Simulation summary

[r2SCAN with half a core hole] low-density a-InGaZnO4 model with ρ = 5.24 g·cm⁻³, O atom (neighbours Ga at 1.88 Å (which has 4 O), In at 2.10 Å (6 O), Zn at 2.22 Å (5 O), In at 2.36 Å (5 O); 2.82 Å from the defect) at an O vacancy (charge +2; the missing O was bonded to 1 In, 1 Ga and 2 Zn; nearest metals In at 2.3 Å, Zn at 2.4 Å, Zn at 2.5 Å, Ga at 2.8 Å and Zn at 3.4 Å), 1 eV broadening, energy scale calibrated to ZnO's measured peak (remark: not checked against measurements; a learned potential made the glass): O K-edge absorption cross section at the 1st of 4 peaks = 1.06 Mb, O K-edge XAS intensity at the top of peak 2 of 4 (as a cross section) = 0.81 Mb, O K-edge NEXAFS cross section at the 3rd of 4 maxima = 0.91 Mb, photoabsorption cross-section σ at O K-edge peak 4 of 4 = 0.51 Mb